Calculated properties

Pt0.5Pd1.5Al3 (P-3m1), random alloy
functional: r2SCAN meta-GGA
mean nearest-neighbour Pt–Pt distance: 2.97 angstrom
mean separation between nearest-neighbor platinum and palladium atoms: 2.95 angstrom
mean separation between nearest-neighbor platinum and aluminum atoms: 2.59 angstrom
mean nearest-neighbour Pd–Pd distance: 2.93 angstrom
mean separation between nearest-neighbor palladium and aluminum atoms: 2.60 angstrom

Ti$_{x}$Zr$_{1-x}$S$_{3}$ (x = 0.5) (P2$_{1}$/m), disordered solid solution
functional: r2SCAN+rVV10
mean separation between nearest-neighbor titanium and sulfur atoms: 2.53 angstrom
mean separation between nearest-neighbor zirconium and sulfur atoms: 2.63 angstrom

Co$_{1-x}$Al$_{x}$ (x = 0.254) (Fm-3m), disordered solid solution
functional: r2SCAN meta-GGA
mean nearest-neighbour Co–Co distance: 2.53 angstrom
mean separation between nearest-neighbor cobalt and aluminum atoms: 2.53 angstrom
mean nearest-neighbour Al–Al distance: 2.67 angstrom

(Bi$_{x}$As$_{1-x}$)$_{2}$Te$_{3}$ (x = 0.9) (R-3m), disordered solid solution
functional: r2SCAN+rVV10
mean separation between nearest-neighbor bismuth and tellurium atoms: 3.15 angstrom
mean separation between nearest-neighbor arsenic and tellurium atoms: 3.00 angstrom

Cd$_{x}$Mg$_{1-x}$Se (x = 0.114) (F-43m), disordered solid solution
functional: r2SCAN+rVV10
mean separation between nearest-neighbor cadmium and selenium atoms: 2.64 angstrom
mean separation between nearest-neighbor magnesium and selenium atoms: 2.57 angstrom

(Y$_{x}$Gd$_{1-x}$)$_{2}$O$_{3}$ (x = 0.375) (Ia-3), disordered solid solution
functional: r2SCAN meta-GGA
mean separation between nearest-neighbor yttrium and oxygen atoms: 2.29 angstrom
mean separation between nearest-neighbor gadolinium and oxygen atoms: 2.32 angstrom

Pb$_{x}$Mn$_{1-x}$S (x = 0.25) (Fm-3m), disordered solid solution
functional: r2SCAN+rVV10
mean separation between nearest-neighbor lead and sulfur atoms: 2.89 angstrom
mean separation between nearest-neighbor manganese and sulfur atoms: 2.65 angstrom

Lu$_{2}$Ru$_{1.75}$Sn$_{0.25}$O$_{7}$ (Fd-3m), disordered solid solution
functional: r2SCAN meta-GGA
mean separation between nearest-neighbor ruthenium and oxygen atoms: 1.99 angstrom
mean separation between nearest-neighbor tin and oxygen atoms: 2.04 angstrom

LaPd2Ga0.5Sb1.5 (P4/nmm), random alloy
functional: r2SCAN meta-GGA
mean separation between nearest-neighbor palladium and gallium atoms: 2.53 angstrom
mean separation between nearest-neighbor palladium and antimony atoms: 2.69 angstrom

(Y$_{x}$La$_{1-x}$)$_{2}$O$_{3}$ (x = 0.896) (Ia-3), disordered solid solution
functional: r2SCAN meta-GGA
mean separation between nearest-neighbor yttrium and oxygen atoms: 2.29 angstrom
mean separation between nearest-neighbor lanthanum and oxygen atoms: 2.40 angstrom

(Pt$_{x}$Pd$_{1-x}$)$_{2}$Al$_{3}$ (x = 0.75) (P-3m1), disordered solid solution
functional: r2SCAN meta-GGA
mean nearest-neighbour Pt–Pt distance: 2.98 angstrom
mean separation between nearest-neighbor platinum and palladium atoms: 2.95 angstrom
mean separation between nearest-neighbor platinum and aluminum atoms: 2.60 angstrom
mean nearest-neighbour Pd–Pd distance: 2.93 angstrom
mean separation between nearest-neighbor palladium and aluminum atoms: 2.60 angstrom

ScV0.5P0.5O4 (I41/amd), random alloy
functional: r2SCAN meta-GGA
mean separation between nearest-neighbor vanadium and oxygen atoms: 1.70 angstrom
mean separation between nearest-neighbor phosphorus and oxygen atoms: 1.54 angstrom

Pd0.746Rh0.254 (Fm-3m), random alloy
functional: r2SCAN meta-GGA
mean nearest-neighbour Pd–Pd distance: 2.76 angstrom
mean separation between nearest-neighbor palladium and rhodium atoms: 2.75 angstrom
mean nearest-neighbour Rh–Rh distance: 2.71 angstrom

Ca(V$_{x}$Rh$_{1-x}$)$_{2}$O$_{4}$ (x = 0.75) (P2$_{1}$/c), disordered solid solution
functional: r2SCAN+U
mean separation between nearest-neighbor vanadium and oxygen atoms: 2.04 angstrom
mean separation between nearest-neighbor rhodium and oxygen atoms: 2.07 angstrom

AsSbTe3 (R-3m), random alloy
functional: r2SCAN+rVV10
mean separation between nearest-neighbor arsenic and tellurium atoms: 2.96 angstrom
mean separation between nearest-neighbor antimony and tellurium atoms: 3.07 angstrom

Ti$_{x}$Sc$_{1-x}$Rh$_{3}$ (x = 0.25) (Pm-3m), disordered solid solution
functional: r2SCAN meta-GGA
mean separation between nearest-neighbor titanium and rhodium atoms: 2.70 angstrom
mean separation between nearest-neighbor scandium and rhodium atoms: 2.75 angstrom

Y$_{x}$Ca$_{1-x}$TiO$_{3}$ (x = 0.75) (Pnma), disordered solid solution
functional: r2SCAN+U
mean separation between nearest-neighbor yttrium and oxygen atoms: 2.43 angstrom
mean separation between nearest-neighbor calcium and oxygen atoms: 2.50 angstrom

Hf$_{x}$Mo$_{1-x}$S$_{2}$ (x = 0.762) (P-3m1), disordered solid solution
functional: r2SCAN+rVV10
mean separation between nearest-neighbor hafnium and sulfur atoms: 2.53 angstrom
mean separation between nearest-neighbor molybdenum and sulfur atoms: 2.48 angstrom

LaCu0.5Rh1.5Si2 (I4/mmm), random alloy
functional: r2SCAN meta-GGA
mean separation between nearest-neighbor copper and silicon atoms: 2.42 angstrom
mean separation between nearest-neighbor rhodium and silicon atoms: 2.42 angstrom

RuSi$_{1-x}$Hf$_{x}$ (x = 0.767) (Pm-3m), disordered solid solution
functional: r2SCAN meta-GGA
mean separation between nearest-neighbor ruthenium and silicon atoms: 2.69 angstrom
mean separation between nearest-neighbor ruthenium and hafnium atoms: 2.76 angstrom

Nb$_{x}$Y$_{1-x}$B$_{2}$ (x = 0.5) (P6/mmm), disordered solid solution
functional: r2SCAN meta-GGA
mean separation between nearest-neighbor niobium and boron atoms: 2.54 angstrom
mean separation between nearest-neighbor yttrium and boron atoms: 2.59 angstrom

LaY0.625In0.375O3 (Pnma), random alloy
functional: r2SCAN meta-GGA
mean separation between nearest-neighbor yttrium and oxygen atoms: 2.25 angstrom
mean separation between nearest-neighbor indium and oxygen atoms: 2.19 angstrom

Ni$_{0.667}$Zn$_{2.333}$V$_{2}$O$_{8}$ (Cmce), disordered solid solution
functional: r2SCAN+U
mean separation between nearest-neighbor nickel and oxygen atoms: 2.07 angstrom
mean separation between nearest-neighbor zinc and oxygen atoms: 2.09 angstrom

Sr$_{3}$Al$_{2}$Sn$_{0.5}$Si$_{1.5}$ (Immm), disordered solid solution
functional: r2SCAN meta-GGA
mean separation between nearest-neighbor aluminum and tin atoms: 2.70 angstrom
mean separation between nearest-neighbor aluminum and silicon atoms: 2.52 angstrom

(Cr$_{x}$Nb$_{1-x}$)$_{2}$GaC (x = 0.25) (P6$_{3}$/mmc), disordered solid solution
functional: r2SCAN meta-GGA
mean separation between nearest-neighbor chromium and carbon atoms: 2.07 angstrom
mean separation between nearest-neighbor niobium and carbon atoms: 2.17 angstrom

Gd$_{x}$Er$_{1-x}$VO$_{4}$ (x = 0.25) (I4$_{1}$/amd), disordered solid solution
functional: r2SCAN meta-GGA
mean separation between nearest-neighbor gadolinium and oxygen atoms: 2.39 angstrom
mean separation between nearest-neighbor erbium and oxygen atoms: 2.34 angstrom

CaV$_{x}$Rh$_{1-x}$O$_{3}$ (x = 0.5) (Pnma), disordered solid solution
functional: r2SCAN+U
mean separation between nearest-neighbor vanadium and oxygen atoms: 1.91 angstrom
mean separation between nearest-neighbor rhodium and oxygen atoms: 2.03 angstrom

Al$_{x}$Ti$_{1-x}$N (x = 0.75) (P6$_{3}$mc), disordered solid solution
functional: r2SCAN meta-GGA
mean separation between nearest-neighbor aluminum and nitrogen atoms: 1.89 angstrom
mean separation between nearest-neighbor titanium and nitrogen atoms: 2.03 angstrom

Mo$_{x}$W$_{1-x}$Se$_{2}$ (x = 0.25) (P6$_{3}$/mmc), disordered solid solution
functional: r2SCAN+rVV10
mean separation between nearest-neighbor molybdenum and selenium atoms: 2.53 angstrom
mean separation between nearest-neighbor tungsten and selenium atoms: 2.53 angstrom

Sr$_{x}$Cr$_{1-x}$O (x = 0.969) (Fm-3m), disordered solid solution
functional: r2SCAN meta-GGA
mean separation between nearest-neighbor strontium and oxygen atoms: 2.58 angstrom
mean separation between nearest-neighbor chromium and oxygen atoms: 2.44 angstrom

GdV$_{x}$Cr$_{1-x}$O$_{3}$ (x = 0.75) (Pnma), disordered solid solution
functional: r2SCAN+U
mean separation between nearest-neighbor vanadium and oxygen atoms: 2.02 angstrom
mean separation between nearest-neighbor chromium and oxygen atoms: 2.00 angstrom

Ba$_{3}$Nb$_{1.5}$As$_{0.5}$O$_{8}$ (R-3m), disordered solid solution
functional: r2SCAN meta-GGA
mean separation between nearest-neighbor niobium and oxygen atoms: 1.85 angstrom
mean separation between nearest-neighbor arsenic and oxygen atoms: 1.70 angstrom